r2SCAN+D4 gives C10F8 (space group P21/c) (at 0.5 GPa) a theoretical minimum direct band gap of 3.242 eV.
LAK gives La2Sc3GaN6 (space group Pm) a theoretical minimum direct band gap of 0.789 eV.
DSH predicts that C18H10Cl2O2Te2 (space group P21/c) has a theoretical minimum direct band gap of 2.570 eV.
optPBE-vdW gives C2Br6Zn (space group P21/c) (at 2 GPa) a theoretical minimum direct band gap of 2.439 eV.
GW (G0W0@HSE06) gives B4BiAsSb2 (space group Amm2) (-1.6% biaxial strain in the (001) plane) a theoretical minimum direct band gap of 1.192 eV and a median optical transition energy E_med of 5.521 eV.
HISS predicts that C4HN5 (space group P21/c) has a theoretical minimum direct band gap of 5.639 eV and a reciprocal of the direction-averaged inverse hole effective mass of 4.392 m0.
HSE06 hybrid DFT gives Na2CuBi3ZrS8 (space group C2/m) a theoretical minimum direct band gap of 2.077 eV.
HSE06 hybrid DFT gives NaLa2TlS4 (space group P2/m) a theoretical minimum direct band gap of 2.767 eV and a reciprocal of the direction-averaged inverse hole effective mass of 0.377 m0.